- β-ZrF4 (100) facet, reaction Zr(CH3COO)3* + F* + CH3COOH(g) → Zr(CH3COO)4* + HF(g) at a top Zr atom (originally bonded to 6 F), lateral cell area of 1.54 nm²: r2SCAN+rVV10 (remark: not checked against measurements; a state may be metastable) reaction energy of the ligand's uptake 0.81 eV
- (0001) surface of fluorinated α-Al2O3, 10.2 F atoms/nm², reaction Al* + F* + CH4(g) → Al(CH3)* + HF(g) at a top Al atom (originally bonded to 3 F and 3 O), on a reconstructed surface, cell area 1.37 nm²: r2SCAN+rVV10 (remark: not checked against measurements; a state may be metastable; the surface has many rebuilt forms, and lower ones may exist) reaction energy of the ligand's uptake 2.05 eV
- β-ZrF4(100) with one added ZrF4 unit, reaction Zr(PEt3)* + PEt3(g) → Zr(PEt3)2* at the added Zr atom (originally bonded to 6 F), lateral cell area of 1.54 nm²: rev-vdW-DF2//r2SCAN+rVV10 (remark: not checked against measurements; a state may be metastable; crowded by its periodic images) reaction energy of the ligand's uptake -1.25 eV
- δ-ZnCl2 (100) slab, reaction Zn* + Cl* + Htfac(g) → Zn(tfac)* + HCl(g) (tfac = trifluoroacetylacetonate) at a top Zn atom (originally bonded to 4 Cl), lateral cell area of 1.82 nm²: ωB97M-V//r2SCAN+rVV10 (remark: not checked against measurements) reaction energy of the ligand's uptake 0.34 eV
- chlorinated (-111) facet of m-HfO2 carrying 9.2 Cl per square nanometre, reaction Hf(NH2)2* + Cl* + NH3(g) → Hf(NH2)3* + HCl(g) at a top Hf atom (originally bonded to 4 O and 3 Cl), lateral cell area of 1.31 nm²: ωB97M-V//r2SCAN+rVV10 (remark: not checked against measurements; includes the strain of a crowded layer; may include a rearrangement of the surface) reaction energy of the ligand's uptake 0.27 eV
- β-PbF2 (111) facet, reaction Pb* + F* + Ga(NMe2)3(g) → Pb(NMe2)* + GaF(NMe2)2(g) at a top Pb atom (originally bonded to 7 F), lateral cell area of 1.35 nm²: RPBE//r2SCAN+rVV10 (remark: not checked against measurements; may include a rearrangement of the surface) reaction energy of the ligand's uptake 1.43 eV
- CuBr(110), reaction Cu* + CO(g) → Cu(CO)* at a top Cu atom (originally bonded to 3 Br), 1.78 nm² cell: r2SCAN+rVV10 (remark: not checked against measurements; the whole slab distorted, so it may not be the real surface) reaction energy of the ligand's uptake -1.05 eV
- α-AlF3 (11-20), reaction Al(HCOO)2* + F* + HCOOH(g) → Al(HCOO)3* + HF(g) at a top Al atom (originally bonded to 5 F), lateral cell area of 1.39 nm²: ωB97M-V//r2SCAN+rVV10 (remark: not checked against measurements; a state may be metastable) reaction energy of the ligand's uptake -0.18 eV
- GaF3(01-12) slab with one more GaF3 unit, reaction GaI* + F* + HI(g) → GaI2* + HF(g) at the added Ga atom (originally bonded to 6 F), lateral cell area of 2.01 nm²: HSE06-D3(BJ)//r2SCAN+rVV10 (remark: not checked against measurements) reaction energy of the ligand's uptake -0.57 eV
- CrF3(01-12) at its fivefold site, reaction Cr(acac)* + F* + Hacac(g) → Cr(acac)2* + HF(g) at a top Cr atom (originally bonded to 5 F), 1.27 nm² cell: RPBE//r2SCAN+rVV10 (remark: not checked against measurements; a state may be metastable; crowded by its periodic images) reaction energy of the ligand's uptake 1.04 eV
- clean rutile SnO2(110) surface, reaction Sn(SCH3)2* + CH3SH(g) → Sn(SCH3)3* + H* (on O) at a top Sn atom (originally bonded to 5 O), lateral cell area of 1.29 nm²: HSE06-D3(BJ)//r2SCAN+rVV10 (remark: not checked against measurements; a state may be metastable; sensitive to the slab's thickness) reaction energy of the ligand's uptake -0.98 eV
- GaN(0001) at θ(Cl) = 0.75 ML with respect to top-layer Ga, reaction GaH* + Cl* + H2(g) → GaH2* + HCl(g) at a top Ga atom (originally bonded to 3 N and 2 Cl), lateral cell area of 1.05 nm²: RPBE//r2SCAN+rVV10 (remark: not checked against measurements; a state may be metastable; the polar slab has an unscreened field) reaction energy of the ligand's uptake 2.99 eV
- clean Y2O3(111) surface of the bixbyite phase, reaction Y* + CF3COOH(g) → Y(CF3COO)* + H* (on O) at a top Y atom (originally bonded to 5 O), lateral cell area of 1.94 nm²: HSE06-D3(BJ)//r2SCAN+rVV10 (remark: not checked against measurements; a state may be metastable) reaction energy of the ligand's uptake -3.06 eV
- surface-fluorinated monoclinic HfO2(-111) (F coverage: 18.3 atoms/nm²), reaction Hf(C2H5)* + F* + C2H6(g) → Hf(C2H5)2* + HF(g) at a top Hf atom (originally bonded to 6 F; already out on the surface, 6.3 Å from its lattice site), on a reconstructed surface, cell area 1.31 nm²: HSE06-D3(BJ)//r2SCAN+rVV10 (remark: not checked against measurements; the surface has many rebuilt forms, and lower ones may exist; the surface is metastable, as it has a lower form) reaction energy of the ligand's uptake 2.35 eV
- (10-14) surface of MnCl2, reaction Mn* + Cl* + Hacnac(g) → Mn(acnac)* + HCl(g) (acnac = 4-iminopent-2-en-2-olate) at a top Mn atom (originally bonded to 5 Cl), lateral cell area of 1.58 nm²: HSE06-D3(BJ)//r2SCAN+rVV10 (remark: not checked against measurements) reaction energy of the ligand's uptake 0.35 eV
- clean rutile TiO2(110) surface, reaction Ti* + CH3SH(g) → Ti(SCH3)* + H* (on O) at a top Ti atom (originally bonded to 5 O), lateral cell area of 1.15 nm²: HSE06-D3(BJ)//r2SCAN+rVV10 (remark: not checked against measurements; sensitive to the slab's thickness) reaction energy of the ligand's uptake -1.34 eV
- MgO (100) surface, no adsorbates, reaction MgCl2* + NMe3(g) → MgCl2(NMe3)* at a top Mg atom (originally bonded to 5 O), lateral cell area of 1.41 nm²: HSE06-D3(BJ)//r2SCAN+rVV10 (remark: not checked against measurements; a state may be metastable) reaction energy of the ligand's uptake -0.85 eV
- (01-12) surface of InF3, reaction In* + N2H4(g) → In(N2H4)* at a top In atom (originally bonded to 6 F), lateral cell area of 1.17 nm²: RPBE//r2SCAN+rVV10 (remark: not checked against measurements) reaction energy of the ligand's uptake -0.92 eV
- non-crystalline HfOF2, reaction HfI2* + F* + HI(g) → HfI3* + HF(g) at a top Hf atom (originally bonded to 6 F), lateral cell area of 1.39 nm²: RPBE//r2SCAN+rVV10 (remark: not checked against measurements; a state may be metastable; one site of one small amorphous model) reaction energy of the ligand's uptake 0.33 eV
- (001) surface of SnF4, reaction Sn(OCH3)3* + F* + Si(CH3)3(OCH3)(g) → Sn(OCH3)4* + SiF(CH3)3(g) at a top Sn atom (originally bonded to 6 F), lateral cell area of 1.65 nm²: HSE06-D3(BJ)//r2SCAN+rVV10 (remark: not checked against measurements; a state may be metastable) reaction energy of the ligand's uptake 0.13 eV
- NiCl2(10-14), reaction Ni* + Cl* + Hacnac(g) → Ni(acnac)* + HCl(g) (acnac = 4-iminopent-2-en-2-olate) at a top Ni atom (originally bonded to 5 Cl), 1.44 nm² cell: RPBE//r2SCAN+rVV10 (remark: not checked against measurements) reaction energy of the ligand's uptake 0.85 eV
- (10-10) surface of LaCl3, reaction La* + Cl* + CF3COOH(g) → La(CF3COO)* + HCl(g) at a top La atom (originally bonded to 8 Cl), lateral cell area of 1.96 nm²: rev-vdW-DF2//r2SCAN+rVV10 (remark: not checked against measurements) reaction energy of the ligand's uptake -0.36 eV
- (110) surface of CuCl, reaction Cu* + Cl* + C2H6(g) → Cu(C2H5)* + HCl(g) at a top Cu atom (originally bonded to 3 Cl), lateral cell area of 1.60 nm²: rev-vdW-DF2//r2SCAN+rVV10 (remark: not checked against measurements; the whole slab distorted, so it may not be the real surface) reaction energy of the ligand's uptake 1.71 eV
- ScF3(100) at its fivefold site, reaction ScI* + F* + HI(g) → ScI2* + HF(g) at a top Sc atom (originally bonded to 5 F), lateral cell area of 1.62 nm²: r2SCAN+rVV10 (remark: not checked against measurements; a state may be metastable; includes a rearrangement of the surface) reaction energy of the ligand's uptake 0.12 eV
- W(110) + adatom, reaction W(CO)5* + CO(g) → W(CO)6* at the added W atom (originally bonded to 4 W), lateral cell area of 1.77 nm²: r2SCAN+rVV10 (remark: not checked against measurements; a state may be metastable) reaction energy of the ligand's uptake -0.95 eV
- (111) surface of SrF2, reaction SrBr* + F* + HBr(g) → SrBr2* + HF(g) at a top Sr atom (originally bonded to 7 F), lateral cell area of 1.29 nm²: ωB97M-V//r2SCAN+rVV10 (remark: not checked against measurements; a state may be metastable) reaction energy of the ligand's uptake -0.20 eV